{"compound": "nonpolar o-phase (Pbcn) ZrO₂ (001) film with 6 layers of metal ions and vacuum on both sides", "system": "indexed on a 5.0 × 5.6 × 5.2 Å cell, with 1 H2O taken up on each face per 28 Å² cell", "method": "one-shot HSE06 on r²SCAN+rVV10 orbitals and geometries", "remark": "this method missed its lab check; the Pbcn crystal isn't quite a minimum; it may have no barrier to the lower form; sensitive to the arrangement of H; only metastable; the k-mesh can miss a band edge", "ionisation energy (from the bulk band edge, mean of both faces) [eV]": 7.47}
{"compound": "M-phase (P21/c) Hf₀.₅Zr₀.₅O₂ (110) film with 3 layers of metal ions and vacuum on both sides", "system": "Hf and Zr in alternate planes, bare", "method": "one-shot HSE06 on r²SCAN+rVV10 orbitals and geometries", "remark": "this method missed its lab check; it may have no barrier to the lower form; only metastable; the k-mesh can miss a band edge", "ionisation energy (from the bulk band edge, face with the higher vacuum level) [eV]": 6.71, "ionisation energy (from the bulk band edge, face with the lower vacuum level) [eV]": 6.67}
{"compound": "M-phase (P21/c) HfO₂ (-101) film with 8 layers of metal ions and vacuum on both sides", "system": "with 1 HCl taken up on each face per 35 Å² cell", "method": "one-shot HSE06 on r²SCAN+rVV10 orbitals and geometries", "remark": "this method missed its lab check; sensitive to the arrangement of H; the k-mesh can miss a band edge", "ionisation energy (from the bulk band edge, mean of both faces) [eV]": 8.88}